DFT results

PBEsol on HSE06 geometries predicts that Al-site Sc complexed with the N self-interstitial in wurtzite aluminum nitride (P6₃mc) (charge +1, spin 1, about Cs symmetry, nucleus: N with 4 Al at 1.84 to 1.91 Å, 2.72 Å from the atom with the most spin, mean of 2 alike) has an isotropic hyperfine parameter A_iso of ¹⁴N of 2.77 MHz, a ¹⁴N dipolar HFCC A_dip (A∥ = A_iso + 2A_dip) of 1.04 MHz, a ¹⁴N nuclear quadrupole coupling constant of -0.50 MHz and a N↑ − N↓ in the atom's Voronoi cell of 0.037 electrons.
DD-PBE0 on HSE06 geometries predicts that Sc on Ga's site next to a vacancy of N in wurtzite GaN (P63mc) (charge -1, spin 1, about Cs symmetry, nucleus: N with 4 Ga at 1.94 to 2.00 Å, 3.14 Å from the atom with the most spin) (remark: the ground state is unsure) has an isotropic hyperfine parameter A_iso of ¹⁴N of 20.7 MHz, a ¹⁴N dipolar HFCC A_dip (A∥ = A_iso + 2A_dip) of 1.72 MHz, a ¹⁴N nuclear quadrupole coupling constant of 0.34 MHz and a N↑ − N↓ in the atom's Voronoi cell of 0.085 electrons.
r2SCAN on HSE06 geometries predicts that B-site Si complexed with a B vacancy defect in cubic boron nitride (charge -1, spin 1/2, about Cs symmetry, nucleus: N with 2 B at 1.47 Å and 1 Si at 1.62 Å, 2.64 Å from the atom with the most spin) (remark: in a test radical the isotropic part was over 25% off the all-electron value) has an isotropic hyperfine parameter A_iso of ¹⁴N of 4.86 MHz and a ¹⁴N dipolar HFCC A_dip (A∥ = A_iso + 2A_dip) of 1.84 MHz.